Simulation summary

Formula	System	Method	Remark	Result
reaction PtO(Cp)* → PtO* + (Cp)* on Pt(111)	-	RPBE//rev-vdW-DF2	an adsorbate's ring lies on the surface, and has nearly left its metal	activation energy from the adsorbed reactant 0.71 eV
the reaction Hf(MeCp)2(NH)* → Hf(MeCp)2* + NH* on Hf/N-terminated HfN(100)	-	rev-vdW-DF2	this method missed its lab check; an adsorbate's ring lies on the surface, and has nearly left its metal; the barrier may be far too high, as the path may not begin at the reactant's lowest pose	activation energy from the adsorbed reactant 2.18 eV
decomposition of Ti(CH3)* into Ti(CH2)* and H* over Si/Ti-terminated TiSi2(131) in the C54 phase (lattice constants ordered a < b < c)	-	RPBE//rev-vdW-DF2	-	activation energy from the adsorbed reactant 1.11 eV
dissociation of adsorbed CH3CH2OH into adsorbed CH3CH2O and H on C6H6-precovered Mo(110) (1.7 C6H6 per nm²)	1.75 nm² cell	rev-vdW-DF2	this method missed its lab check on clean surfaces' barriers	activation energy from the adsorbed reactant 0.12 eV; activation barrier for the back reaction starting from separately adsorbed products 1.79 eV
reaction Al(acac)(CH3)* → Al(acac)* + CH3* on Al-terminated NiAl(100)	acac: acetylacetonate	rev-vdW-DF2	this method missed its lab check	activation energy from the adsorbed reactant 1.27 eV
reaction SiH3N(CH3)2* → SiH2N(CH3)2* + H* on Si-terminated IrSi(011) (axes b < a < c) precovered with 3.8 PF3 per nm²	1.57 nm² cell	rev-vdW-DF2	this method missed its lab check on clean surfaces' barriers; the layer rearranges into a higher form than its reference, and a lower one may exist	activation energy from the adsorbed reactant 0.38 eV
CHF2* → CF2* + H* on Rh(100)	-	r2SCAN+rVV10//rev-vdW-DF2	the same calculation in rev-vdW-DF2 missed its lab check	activation energy from the adsorbed reactant 0.17 eV
decomposition of Al(CH3)2Cl* to Al(CH3)2* + Cl* over aluminum-terminated Al3Ta(110) with preadsorbed carbon (8.6 atoms/nm²)	1.4 nm² cell	r2SCAN+rVV10//rev-vdW-DF2	the same calculation in rev-vdW-DF2 missed its lab check on clean surfaces' barriers; the surface itself rearranges; an adsorbed state may be short-lived; it may split as it lands; the layer has a lower arrangement that the search missed; may include a further rebuilding of the surface; further bonds break past the saddle	activation energy from the adsorbed reactant 0.56 eV